We ran r2SCAN+rVV10 on a single Al adatom on Ag(111) and found that its closest Ag separation at the energetically most favourable adsorption site is 2.58 angstrom, its adatom z coordinate at its ground-state site, with the clean surface's topmost atom at z = 0 is 1.91 angstrom, its Bader charge at the most stable site is 0.78 e, its adatom local spin magnetic moment, magnitude, by Hirshfeld analysis at the energetically most favorable site is 0.00 μB and its energy of the hcp hollow relative to the fcc hollow is 0.024 eV. We ran optB88-vdW//r2SCAN+rVV10 on the reaction [C4H9S]* + HfCp(NMe2)3 → NMe2* + [C4H9S]Hf(C5H5)(NMe2)2 (HfCp(NMe2)3 = (cyclopentadienyl)tris(dimethylamido)hafnium) at a full inhibitor layer of butanethiol (bound by BuSH + OH* → C4H9S* + H2O; 3.3 per nm²) on amorphous HfO2 with 6.7 OH per nm² (1.19 nm² cell) (remark: not checked against measurements; one patch of a glass that a learned potential made) and found that its reaction energy from the separated reactants to the adsorbed products is -0.58 eV and its ΔE_rxn (separated reactants → separated products) is 0.08 eV. When one H sitting in an O vacancy of amorphous Ga-Zn oxide having Ga:Zn = 2:1 (charge -1, with H bonded to Ga at 1.57 Å, and 2.38 Å from the nearest O) is calculated with r2SCAN meta-GGA (remark: a learned potential made the glass; this method's wavenumbers just missed their lab check), the wavenumber of the stiffest harmonic H mode is 1875 cm-1 and the Bader charge of H is -0.45 e. We ran r2SCAN meta-GGA on a free-standing 0.87 nm diameter [0001] nanowire of TaN in P-6m2 (16 atoms per repeat, as Ta8N8) (remark: magnetic here, unlike the bulk, perhaps spuriously; another spin state competes) and found that its N(EF) is 0.182 states/(eV atom). We ran PBE0-D3(BJ) on the gas-phase reaction Ga(OtBu)3 + NH3 → Ga(NH2)(OtBu)2 + tBuOH and found that its modulus of the imaginary harmonic frequency of the transition structure is 1137 cm-1, its dTS(N-H), breaking bond is 1.345 angstrom, its dTS(Ga-O), breaking bond is 1.978 angstrom, its O···H separation in the TS structure for the nascent bond is 1.183 angstrom and its Ga···N separation in the TS structure for the nascent bond is 1.955 angstrom. When the Cu adatom on fcc Cu(331) (ideal cut) is calculated with RPBE + transition-state theory with r2SCAN vibrations (remark: the same calculation in r2SCAN missed its lab check), the log10[Dd (cm²/s)] across [-110] at T = 300 °C is -6.6, the base-10 logarithm of the surface mass-transport diffusivity δD (cm³/s) perpendicular to [-110] at 100 °C is -21.2, the base-10 logarithm of the surface mass-transport diffusivity δD (cm³/s) perpendicular to [-110] at 300 °C is -16.8 and the base-10 logarithm of the surface mass-transport diffusivity δD (cm³/s) perpendicular to [-110] at 400 °C is -15.6. We ran r2SCAN-D4//ωB97X-D3(BJ) on the gas-phase ion-pair formation e⁻ + PdH(acac) → PdH⁺ + acac⁻ + e⁻ (acac: acetylacetonato) (remark: not checked against measurements) and found that its thermochemical threshold at 0 K is 8.92 eV. We ran HSE06 on r2SCAN+rVV10 geometries on the tetragonal polymorph of Hf0.5Zr0.5O2 (P42/nmc) with cerium replacing 6.25% of the host cations (clamped to the polar phase's (111) plane at -2% biaxial strain, in its own lowest orientation, one quasi-random Hf15Zr15Ce2O64 cell) (remark: not checked against measurements; the tetragonal cell is distorted, and is tetragonal only on average) and found that its ΔE_HOMO relative to the polar Pca2_1 film, aligned at the anions is -0.16 eV and its anion-aligned conduction band edge, with the polar Pca21 film's conduction band edge as zero is -0.20 eV. We ran PBEsol on rescaled r2SCAN geometries on a freestanding [100]-oriented nanowire, 0.47 nm in diameter, of titanium disilicide (TiSi2) in Fddd, orthorhombic (with a the shortest axis and c the longest, 6 atoms per repeat, as Ti2Si4) (remark: not checked against measurements; partly reconstructed from the ideal cut) and found that its energy per atom relative to the bulk crystal at 0 K is 1.504 eV/atom and its excess energy per unit nominal surface area at 0 K is 2.05 J m-2. We ran r2SCAN+rVV10 on a single H adatom on Co(0001) (remark: not checked against measurements) and found that its energy change on adsorbing an isolated atom on the surface (negative if bound) is -3.022 eV. When V_O in an Mo(110)/m-HfO2(010)/Mo(110) stack with 5.6 extra O atoms per nm² (1.9 Å from the electrode's outer plane at interface 1, at a site bonded to 2 Hf + 1 Mo, 9.4×10¹³ per cm²) is calculated with DFT (PBEsol) (remark: one site in one model; only its sign was checked against measurements), the Δφbn (positive if EWF rises) is -0.06 eV. When gaseous ZrCl3(OAc) (name: (acetato)trichlorozirconium) is calculated with ωB97X-D3(BJ), the Cl-Zr-O bond angle (min.) is 89 °, the maximum Cl–Zr–O valence angle is 148 ° and the angle O-Zr-O is 60 °. We ran LAK on r2SCAN geometries on an O atom (bonded to 2 In and 2 Ga; 3.50 Å from the defect) at an O vacancy holding one H (charge +1; as H on metal; the missing O was bonded to 1 In and 2 Ga; nearest metals Ga at 1.8 Å, In at 2.2 Å, Ga at 2.9 Å, Ga at 3.4 Å and Ga at 3.6 Å) in a-InGaZnO (In:Ga:Zn = 2:3:1) (remark: such values missed their lab check; a learned potential made the glass; includes a lasting rearrangement of the glass; the sign means little, as η is near 1) and found that its oxygen-17 quadrupolar coupling C_Q is 2.56 MHz. When PhEt adsorbed on Ru(10-15) (PhEt: ethylbenzene) is calculated with optB88-vdW//rev-vdW-DF2 (remark: the same calculation in rev-vdW-DF2 missed its lab check on binding energies), the harmonic-oscillator adsorption free energy at 10 Pa, 200 °C is -1.19 eV, the harmonic-oscillator adsorption free energy at 10 Pa, 300 °C is -0.91 eV and the harmonic-oscillator adsorption free energy at 10 Pa, 400 °C is -0.62 eV. When the gas-phase DEA channel HN3 + e⁻ → N2 + NH⁻ (parent molecule: hydrazoic acid) is calculated with ωB97M-V//ωB97X-D3(BJ) (remark: not checked against measurements), the thermochemical threshold at 0 K is 0.31 eV. When an O atom (bonded to 2 Zr at 2.02 to 2.11 Å and 1 Hf at 2.13 Å; 3.2 Å from the defect's centre; 1.9 Å into the orthorhombic Hf0.5Zr0.5O2 from the interface) at an O vacancy (charge -2; 0.3 Å into the orthorhombic Hf0.5Zr0.5O2 from the interface) in a stack of orthorhombic-phase (100) Hf0.5Zr0.5O2 on top of a-SiO2 is calculated with PBEsol ΔSCF on HSE06 geometries (remark: atoms' shifts narrowly missed their lab check; one small model of the interface; the alloy is an ordered stand-in), the core-level O 1s binding-energy shift (relative to the mean line inside the orthorhombic Hf0.5Zr0.5O2 without the defect) is -0.51 eV, the initial-state part of the O 1s shift (relative to the mean line inside the orthorhombic Hf0.5Zr0.5O2 without the defect) is -0.42 eV and the final-state binding-energy shift ΔE_final of O 1s w.r.t. the interior average of defect-free o-phase Hf0.5Zr0.5O2 is -0.09 eV.